Calculations on La3Mg2Zn9 (Immm) with r2SCAN yield a (ρλ)_max (worst transport axis) of 35.7 ×10⁻¹⁶ Ω m².
Calculations on La6As3Te2Se (C2/m) with r²SCAN+rVV10 yield a (ρλ)_max (worst transport axis) of 27.9 ×10⁻¹⁶ Ω m².
Calculations on Ta<sub>2</sub>Zn<sub>3</sub>Ge (P6<sub>3</sub>/mmc) with r2SCAN yield a (ρλ)_max (worst transport axis) of 29.6 ×10⁻¹⁶ Ω m².
With r2SCAN, we obtain for Zr4CrBi2 (I4/mcm) a (ρλ)_max (worst transport axis) of 138 ×10⁻¹⁶ Ω m² and a spin polarization of the current of 96 %.
Calculations on LaNi2Sn (Pnma) with r2SCAN yield a (ρλ)_max (worst transport axis) of 50.7 ×10⁻¹⁶ Ω m².
With r2SCAN, we obtain for VWMo (Cm) a (ρλ)_max (worst transport axis) of 9.39 ×10⁻¹⁶ Ω m².
Calculations on TiVMo<sub>4</sub> (P4/mmm) with r2SCAN yield a (ρλ)_max (worst transport axis) of 12.3 ×10⁻¹⁶ Ω m².
With r2SCAN, we obtain for TaW<sub>8</sub> (I4/mmm) a (ρλ)_max (worst transport axis) of 11.6 ×10⁻¹⁶ Ω m².
Calculations on Y<sub>3</sub>Co<sub>8</sub>Ga (R3m) with r2SCAN yield a (ρλ)_max (worst transport axis) of 20.5 ×10⁻¹⁶ Ω m² and a spin polarization of the current of 46 %.
With r2SCAN, we obtain for Rh<sub>2</sub>Pt<sub>3</sub>Cu<sub>3</sub> (Immm) a (ρλ)_max (worst transport axis) of 25.0 ×10⁻¹⁶ Ω m².
Calculations on Sc<sub>2</sub>NiP<sub>2</sub> (P6<sub>3</sub>/mmc) with r2SCAN yield a (ρλ)_max (worst transport axis) of 59.3 ×10⁻¹⁶ Ω m².
Calculations on Rh<sub>4</sub>Pd (Immm) with r2SCAN yield a (ρλ)_max (worst transport axis) of 5.63 ×10⁻¹⁶ Ω m².
With r2SCAN, we obtain for Mg2CrTiN4 (P2/m) a (ρλ)_max (worst transport axis) of 229 ×10⁻¹⁶ Ω m² and a spin polarization of the current of 100 %.
Calculations on Cu<sub>12</sub>Ge<sub>3</sub>Si (P4/mmm) with r2SCAN yield a (ρλ)_max (worst transport axis) of 8.47 ×10⁻¹⁶ Ω m².
With r2SCAN, we obtain for La<sub>8</sub>RhIr<sub>3</sub>Au<sub>3</sub> (R-3m) a (ρλ)_max (worst transport axis) of 43.5 ×10⁻¹⁶ Ω m².
With r2SCAN, we obtain for Ti<sub>5</sub>AlSb<sub>2</sub> (I4/mcm) a (ρλ)_max (worst transport axis) of 37.0 ×10⁻¹⁶ Ω m².
Calculations on Y<sub>2</sub>Pd<sub>3</sub>AgSn<sub>4</sub> (P-4m2) with r2SCAN yield a (ρλ)_max (worst transport axis) of 17.3 ×10⁻¹⁶ Ω m².
Calculations on Ca<sub>4</sub>Pd<sub>2</sub>Zn<sub>3</sub> (C2/m) with r2SCAN yield a (ρλ)_max (worst transport axis) of 25.3 ×10⁻¹⁶ Ω m².
Calculations on YTiCo2 (P4/mmm) with r2SCAN yield a (ρλ)_max (worst transport axis) of 25.1 ×10⁻¹⁶ Ω m².
With r2SCAN, we obtain for La<sub>3</sub>IrPd (C2/m) a (ρλ)_max (worst transport axis) of 29.2 ×10⁻¹⁶ Ω m².
Calculations on Tc<sub>8</sub>N (P-3m1) with r2SCAN yield a (ρλ)_max (worst transport axis) of 9.45 ×10⁻¹⁶ Ω m².
With r2SCAN, we obtain for V<sub>2</sub>PdPt<sub>3</sub> (Cmmm) a (ρλ)_max (worst transport axis) of 18.9 ×10⁻¹⁶ Ω m².
With r2SCAN, we obtain for ScPtGaGe (Cmc2<sub>1</sub>) a (ρλ)_max (worst transport axis) of 24.0 ×10⁻¹⁶ Ω m².
With r2SCAN, we obtain for HfZrTi2N4 (P2/m) a (ρλ)_max (worst transport axis) of 8.16 ×10⁻¹⁶ Ω m².